{"formula": "reaction Ir(Me-amd)(CO)2* → Ir(Me-amd)(CO)* + CO* on Ir(111) precovered with 7.4 O per nm²", "case": "1.61 nm² cell, Me-amd: N,N'-dimethylacetamidinate", "xc": "harmonic transition-state theory on r²SCAN+rVV10//rev-vdW-DF2", "remark": "the same calculation in rev-vdW-DF2 missed its lab check on clean surfaces' barriers; the barrier may be too high, as the path starts above the reactants' lowest state; may be too fast, as any rise to the separated fragments isn't counted", "log10(kf/s⁻¹) at 200 °C": 7.0, "log10(kf/s⁻¹) at 300 °C": 8.0, "log10(kf/s⁻¹) at 400 °C": 8.7, "log10(sr) at 300 °C, with sr the reactive sticking coefficient without blocking by the layer": 0.0}
{"formula": "the reaction AlH3(N(CH3)3)* → AlH3* + N(CH3)3* on Al-terminated RuAl(100) precovered with 1.9 dmbd per nm²", "case": "1.61 nm² cell, dmbd: 2,3-dimethylbutadiene", "xc": "harmonic transition-state theory on r²SCAN+rVV10//rev-vdW-DF2", "remark": "the same calculation in rev-vdW-DF2 missed its lab check on clean surfaces' barriers; only an estimate, as no saddle converged; may be too fast, as any rise to the separated fragments isn't counted", "log10(kf/s⁻¹) at 200 °C": 1.7, "log10(kf/s⁻¹) at 300 °C": 3.9, "log10(kf/s⁻¹) at 400 °C": 5.4, "log10(sr) at 300 °C, with sr the reactive sticking coefficient without blocking by the layer": 0.0}
{"formula": "reaction Ni(CH2CHCH2)(Cp)* + H* → Ni(Cp)* + CH3CHCH2* on Al/Ni-terminated NiAl(110) precovered with 10.7 H per nm²", "case": "simulation cell of 0.94 nm² in the surface plane", "xc": "harmonic transition-state theory on rev-vdW-DF2", "remark": "this method missed its lab check on clean surfaces' barriers; the path may rise further; only an estimate, as no saddle converged; may be too fast, as any rise to the separated fragments isn't counted", "200 °C forward rate constant per site at unit coverages, log10(k/s⁻¹)": 9.0, "300 °C forward rate constant per site at unit coverages, log10(k/s⁻¹)": 9.5, "400 °C forward rate constant per site at unit coverages, log10(k/s⁻¹)": 9.9}
{"formula": "reaction Rh(C2H4)2(Cp)* → Rh(C2H4)2* + (Cp)* on Rh(111) precovered with 1.3 (Cp) per nm²", "case": "simulation cell of 1.57 nm² in the surface plane", "xc": "harmonic transition-state theory on rev-vdW-DF2", "remark": "this method missed its lab check on clean surfaces' barriers; the path may rise further; only an estimate, as no saddle converged; may be too fast, as any rise to the separated fragments isn't counted", "log10(kf/s⁻¹) at 200 °C": 8.5, "log10(kf/s⁻¹) at 300 °C": 9.4, "log10(kf/s⁻¹) at 400 °C": 9.9}
{"formula": "dissociation of Mo(cyclo[CCHCHCHCHCH])* into Mo* and cyclo[CCHCHCHCHCH]* on the Si-terminated Mo₅Si₃(110) surface", "xc": "harmonic transition-state theory on rev-vdW-DF2", "remark": "this method missed its lab check on barriers; DFT didn't follow the whole path; the saddle is mainly another motion than the bond's breaking", "log10(kf/s⁻¹) at 200 °C": -10.8, "log10(kf/s⁻¹) at 300 °C": -6.5, "log10(kf/s⁻¹) at 400 °C": -3.5, "log10 of the reverse reaction rate per site in s⁻¹ at unit coverages and 300 °C": 5.1}
{"formula": "Ta(CH₃)₃(NH₃)Cl₂* → Ta(CH₃)₃Cl₂* + NH₃* on the N-terminated ε-TaN(101̄1) surface", "xc": "harmonic transition-state theory on rev-vdW-DF2", "remark": "this method missed its lab check on barriers", "log10(kf/s⁻¹) at 200 °C": 9.4, "log10(kf/s⁻¹) at 300 °C": 10.4, "log10(kf/s⁻¹) at 400 °C": 11.1, "log10 of the reverse reaction rate per site in s⁻¹ at unit coverages and 300 °C": -0.5}
{"formula": "elementary step SiH₃N(CH₃)₂* ⟶ N(CH₃)₂* + SiH₃* on TaSi₂(101̄2) (Si termination) precovered with 7.9 CH₃O/nm²", "case": "simulation cell of 1.53 nm² in the surface plane", "xc": "harmonic transition-state theory on RPBE//rev-vdW-DF2", "remark": "the surface itself rearranges; the layer rearranges into a lower form than its reference; an adsorbed state may be short-lived; it may split as it lands; the layer has a lower arrangement that the search missed; counts from the reactant's rearranged layer; the top may be too high, as its layer is in a higher form than the reactant's; the search may have missed a lower arrangement of the layer; may include a further rebuilding of the surface; only an estimate, as no saddle converged; may be too fast, as any rise to the separated fragments isn't counted; the reactant is unbound in this method, so this means little", "log10(kf/s⁻¹) at 200 °C": -21.7, "log10(kf/s⁻¹) at 300 °C": -16.3, "log10(kf/s⁻¹) at 400 °C": -12.5}
{"formula": "reaction Al(C2H5)2(dmap)* → Al(C2H5)(dmap)* + C2H5* on Al/Cu-terminated η2-CuAl(001) (axes b < c < a)", "case": "dmap: 1-dimethylamino-2-propoxide", "xc": "harmonic transition-state theory on RPBE//rev-vdW-DF2", "remark": "the barrier may be too low, as DFT didn't follow the whole path; the barrier may be far too high, as the path may not begin at the reactant's lowest pose", "log10(kf/s⁻¹) at 200 °C": 9.2, "log10(kf/s⁻¹) at 300 °C": 10.0, "log10(kf/s⁻¹) at 400 °C": 10.5, "log10 of the reverse reaction rate per site in s⁻¹ at unit coverages and 300 °C": 4.4, "log10 of the reactive sticking probability at 300 °C": -7.2}
{"formula": "Me-amd* + BH₂* formation from BH₂N(C(CH₃)(NCH₃))(CH₃)* on a (101̄5)-oriented Ru surface", "case": "Me-amd: N,N'-dimethylacetamidinate", "xc": "harmonic transition-state theory on r²SCAN+rVV10//rev-vdW-DF2", "remark": "the same calculation in rev-vdW-DF2 missed its lab check on barriers; a lower, chelated state may have been missed", "log10(kf/s⁻¹) at 200 °C": 5.4, "log10(kf/s⁻¹) at 300 °C": 6.9, "log10(kf/s⁻¹) at 400 °C": 7.9}
{"formula": "the reaction (CH3)2NNH2* → CH3N(CH2)NH2* + H* on Mo(110) precovered with 10.7 CO per nm²", "case": "1.12 nm² cell", "xc": "harmonic transition-state theory on r²SCAN+rVV10//rev-vdW-DF2", "remark": "the same calculation in rev-vdW-DF2 missed its lab check on clean surfaces' barriers; the barrier may be too high, as the path starts above the reactants' lowest state; may be too fast, as any rise to the separated fragments isn't counted; further bonds break past the saddle", "log10(kf/s⁻¹) at 200 °C": 1.2, "log10(kf/s⁻¹) at 300 °C": 3.3, "log10(kf/s⁻¹) at 400 °C": 4.9}
{"formula": "F transfer to the surface (MoF₅* → MoF₄* + F*) on the Si-terminated Mo₃Si(110) slab with a preadsorbed Cl layer of 7.4 atoms nm⁻²", "case": "simulation cell of 1.35 nm² in the surface plane", "xc": "harmonic transition-state theory on r²SCAN+rVV10//rev-vdW-DF2", "remark": "the same calculation in rev-vdW-DF2 missed its lab check on clean surfaces' barriers; the layer rearranges into a higher form than its reference, and a lower one may exist; it may split as it lands; the saddle has no imaginary mode on a rigid slab; may be too fast, as any rise to the separated fragments isn't counted", "log10(kf/s⁻¹) at 200 °C": 6.5, "log10(kf/s⁻¹) at 300 °C": 7.7, "log10(kf/s⁻¹) at 400 °C": 8.5}
{"formula": "reaction Al(CH3CH(CH2)CH3)3Cl* + NiCl* → Al(CH3CH(CH2)CH3)2Cl* + Ni(CH3CH(CH2)CH3)Cl* on Al-terminated Ni2Al3(10-11)", "xc": "harmonic transition-state theory on r²SCAN+rVV10//rev-vdW-DF2", "remark": "the same calculation in rev-vdW-DF2 missed its lab check on barriers; the saddle is only one stage's, and another may be higher; DFT didn't follow the whole path; the saddle is mainly another motion than the bond's breaking", "200 °C forward rate constant per site at unit coverages, log10(k/s⁻¹)": 5.1, "300 °C forward rate constant per site at unit coverages, log10(k/s⁻¹)": 6.4, "400 °C forward rate constant per site at unit coverages, log10(k/s⁻¹)": 7.3, "log10 of the reverse reaction rate per site in s⁻¹ at unit coverages and 300 °C": -0.1}
{"formula": "CH₃CH₂CH₃* dissociating to CH₃CHCH₃* + H* on Al/Cu-terminated θ-CuAl₂(101)", "xc": "harmonic transition-state theory on optB88-vdW//rev-vdW-DF2", "remark": "the same calculation in rev-vdW-DF2 missed its lab check on barriers", "log10(kf/s⁻¹) at 200 °C": -2.8, "log10(kf/s⁻¹) at 300 °C": -0.3, "log10(kf/s⁻¹) at 400 °C": 1.6, "log10 of the reverse reaction rate per site in s⁻¹ at unit coverages and 300 °C": 1.7, "log10 of the reactive sticking probability at 300 °C": -12.4}
{"formula": "MoCl₄(a) → MoCl₃(a) + Cl(a) on Si-terminated t-MoSi₂(112) predosed to a coverage of 5.6 I atoms/nm²", "case": "simulation cell of 1.24 nm² in the surface plane", "xc": "harmonic transition-state theory on rev-vdW-DF2", "remark": "this method missed its lab check on clean surfaces' barriers; the surface itself rearranges; the layer rearranges into a higher form than its reference, and a lower one may exist; the barrier may be too high, as the path starts above the reactants' lowest state; the saddle has no imaginary mode on a rigid slab; the search may have missed a lower arrangement of the layer; may be too fast, as any rise to the separated fragments isn't counted", "log10(kf/s⁻¹) at 200 °C": 4.7, "log10(kf/s⁻¹) at 300 °C": 5.9, "log10(kf/s⁻¹) at 400 °C": 6.8}
{"formula": "the reaction SiClN(C(CH3)(NCH(CH3)2))(CH(CH3)2)* → iPr-amd* + SiCl* on Ni/Si-terminated NiSi(010) (axes b < a < c)", "case": "iPr-amd: N,N'-diisopropylacetamidinate", "xc": "harmonic transition-state theory on rev-vdW-DF2", "remark": "this method missed its lab check on barriers; the surface itself rearranges", "log10(kf/s⁻¹) at 200 °C": 10.5, "log10(kf/s⁻¹) at 300 °C": 11.0, "log10(kf/s⁻¹) at 400 °C": 11.3, "log10 of the reverse reaction rate per site in s⁻¹ at unit coverages and 300 °C": 3.2}
{"formula": "loss of one H atom from adsorbed CH₃C(O)CHCHCHCH to the Pt(111) surface, leaving CH₂C(O)CHCHCHCH* and H*", "xc": "harmonic transition-state theory on r²SCAN+rVV10//rev-vdW-DF2", "remark": "the same calculation in rev-vdW-DF2 missed its lab check on barriers", "log10(kf/s⁻¹) at 200 °C": 4.8, "log10(kf/s⁻¹) at 300 °C": 6.1, "log10(kf/s⁻¹) at 400 °C": 7.0, "log10 of the reverse reaction rate per site in s⁻¹ at unit coverages and 300 °C": 4.1}
{"formula": "reaction Ti(HN(CH3)2)(N(CH3)2)(NH2)(Cp)* → Ti(N(CH3)2)(NH2)(Cp)* + HN(CH3)2* on N/Ti-terminated TiN(100)", "xc": "harmonic transition-state theory on rev-vdW-DF2", "remark": "this method missed its lab check on barriers", "log10(kf/s⁻¹) at 200 °C": 9.6, "log10(kf/s⁻¹) at 300 °C": 10.2, "log10(kf/s⁻¹) at 400 °C": 10.6, "log10 of the reverse reaction rate per site in s⁻¹ at unit coverages and 300 °C": -3.2}
{"formula": "reaction Co(EtCp)2* → Co(EtCp)* + (EtCp)* on Co/Si-terminated CoSi2(110)", "xc": "harmonic transition-state theory on rev-vdW-DF2", "remark": "this method missed its lab check on barriers; DFT didn't follow the whole path", "log10(kf/s⁻¹) at 200 °C": -6.1, "log10(kf/s⁻¹) at 300 °C": -2.8, "log10(kf/s⁻¹) at 400 °C": -0.4, "log10 of the reverse reaction rate per site in s⁻¹ at unit coverages and 300 °C": -16.9, "log10 of the reactive sticking probability at 300 °C": -7.4}
{"formula": "the reaction AlH3(N(CH3)3)* → AlH2(N(CH3)3)* + H* on Al-terminated Al3Ti(110) precovered with 15.0 F per nm²", "case": "1.4 nm² cell", "xc": "harmonic transition-state theory on rev-vdW-DF2", "remark": "this method missed its lab check on clean surfaces' barriers; the surface itself rearranges; the layer rearranges into a lower form than its reference; an adsorbed state may be short-lived; it may split as it lands; the layer has a lower arrangement that the search missed; the barrier may be far too high, as the path may not begin at the reactant's lowest pose; counts from the reactant's rearranged layer; the top may be too high, as its layer is in a higher form than the reactant's; may include a further rebuilding of the surface; may be too fast, as any rise to the separated fragments isn't counted", "log10(kf/s⁻¹) at 200 °C": 1.7, "log10(kf/s⁻¹) at 300 °C": 3.4, "log10(kf/s⁻¹) at 400 °C": 4.6}
{"formula": "surface reaction ZrF₄* + AlH₂* → AlH₂F* + ZrF₃* on an Al-terminated (110) slab of D0_23 ZrAl₃", "xc": "harmonic transition-state theory on RPBE//rev-vdW-DF2", "200 °C forward rate constant per site at unit coverages, log10(k/s⁻¹)": 6.3, "300 °C forward rate constant per site at unit coverages, log10(k/s⁻¹)": 7.5, "400 °C forward rate constant per site at unit coverages, log10(k/s⁻¹)": 8.4, "log10 of the reverse reaction rate per site in s⁻¹ at unit coverages and 300 °C": 9.7}
{"formula": "reaction Hf(N(CH3)2)4(NH3)* → Hf(N(CH3)2)3(NH3)* + N(CH3)2* on Hf/N-terminated HfN(100)", "xc": "harmonic transition-state theory on r²SCAN+rVV10//rev-vdW-DF2", "remark": "the same calculation in rev-vdW-DF2 missed its lab check on barriers", "log10(kf/s⁻¹) at 200 °C": 6.0, "log10(kf/s⁻¹) at 300 °C": 7.3, "log10(kf/s⁻¹) at 400 °C": 8.2, "log10 of the reverse reaction rate per site in s⁻¹ at unit coverages and 300 °C": -0.3}
{"formula": "the reaction Si3H8* → SiH3SiH2* + SiH3* on Si-terminated MnP-type RhSi(011) (axes b < a < c) precovered with 4.4 PF3 per nm²", "case": "1.58 nm² cell", "xc": "harmonic transition-state theory on RPBE//rev-vdW-DF2", "remark": "it may split as it lands; only an estimate, as no saddle converged; the reactant is unbound in this method, so this means little", "log10(kf/s⁻¹) at 200 °C": -3.5, "log10(kf/s⁻¹) at 300 °C": -0.9, "log10(kf/s⁻¹) at 400 °C": 0.9}
{"formula": "H transfer to the surface (SiH₄* → SiH₃* + H*) on the Si-terminated NiSi₂(111) slab with a preadsorbed Ni layer of 15.6 atoms nm⁻²", "case": "simulation cell of 1.15 nm² in the surface plane", "xc": "harmonic transition-state theory on rev-vdW-DF2", "remark": "this method missed its lab check on clean surfaces' barriers", "log10(kf/s⁻¹) at 200 °C": 11.5, "log10(kf/s⁻¹) at 300 °C": 11.7, "log10(kf/s⁻¹) at 400 °C": 11.8, "log10 of the reverse reaction rate per site in s⁻¹ at unit coverages and 300 °C": 11.1, "log10 of the reactive sticking probability at 300 °C": 0.0}
{"formula": "*SiH₄ + *I → *SiH₃ + *HI on the mixed Si/Ti-terminated Ti₅Si₃(0001) surface", "xc": "harmonic transition-state theory on optB88-vdW//rev-vdW-DF2", "remark": "the same calculation in rev-vdW-DF2 missed its lab check on barriers; the program warned about an electronic state; a much lower path may exist; the path's real top is probably higher; only an estimate, as no saddle converged", "200 °C forward rate constant per site at unit coverages, log10(k/s⁻¹)": -18.7, "300 °C forward rate constant per site at unit coverages, log10(k/s⁻¹)": -13.0, "400 °C forward rate constant per site at unit coverages, log10(k/s⁻¹)": -9.0, "log10 of the reverse reaction rate per site in s⁻¹ at unit coverages and 300 °C": 7.0}
{"formula": "reaction Al(EtCp)I2* → AlI2* + (EtCp)* on Al/Co-terminated CoAl(110)", "xc": "harmonic transition-state theory on r²SCAN+rVV10//rev-vdW-DF2", "remark": "the same calculation in rev-vdW-DF2 missed its lab check on barriers; a bond is so stretched that an adsorbate may be little more than its pieces; an adsorbate's ring lies on the surface, and has nearly left its metal; the energy of spin polarization is rev-vdW-DF2's; the program warned about an electronic state; the barrier may be far too high, as the path may not begin at the reactant's lowest pose; the slab's lower magnetic state isn't used", "log10(kf/s⁻¹) at 200 °C": -4.0, "log10(kf/s⁻¹) at 300 °C": -0.9, "log10(kf/s⁻¹) at 400 °C": 1.4}
{"formula": "CHCHC* → CCHC* + H* on Si-terminated HfSi(210) (b < c < a)", "xc": "harmonic transition-state theory on r²SCAN+rVV10//rev-vdW-DF2", "remark": "the same calculation in rev-vdW-DF2 missed its lab check on barriers", "log10(kf/s⁻¹) at 200 °C": 0.6, "log10(kf/s⁻¹) at 300 °C": 2.8, "log10(kf/s⁻¹) at 400 °C": 4.4, "log10 of the reverse reaction rate per site in s⁻¹ at unit coverages and 300 °C": 7.6}
{"formula": "reaction Ni(cyclo[CCHCHCHCH])(NO)* → Ni(NO)* + cyclo[CCHCHCHCH]* on Ni-terminated δ-Ni2Si(100) (axes b < a < c)", "xc": "harmonic transition-state theory on optB88-vdW//rev-vdW-DF2", "remark": "the same calculation in rev-vdW-DF2 missed its lab check on barriers; an adsorbate's ring lies on the surface, and has nearly left its metal", "log10(kf/s⁻¹) at 200 °C": 6.2, "log10(kf/s⁻¹) at 300 °C": 7.4, "log10(kf/s⁻¹) at 400 °C": 8.2}
{"formula": "AlH(CH₃)₂* → AlH(CH₃)* + CH₃* step on a mixed Al/Ir-terminated IrAl(110) slab carrying 7.8 co-adsorbed CH₃ per nm² beforehand", "case": "simulation cell of 1.02 nm² in the surface plane", "xc": "harmonic transition-state theory on r²SCAN+rVV10//rev-vdW-DF2", "remark": "the same calculation in rev-vdW-DF2 missed its lab check on clean surfaces' barriers; an adsorbed state may be short-lived; the saddle has no imaginary mode on a rigid slab; the surface itself rearranges; the layer rearranges into a higher form than its reference, and a lower one may exist", "log10(kf/s⁻¹) at 200 °C": -8.4, "log10(kf/s⁻¹) at 300 °C": -5.2, "log10(kf/s⁻¹) at 400 °C": -2.9}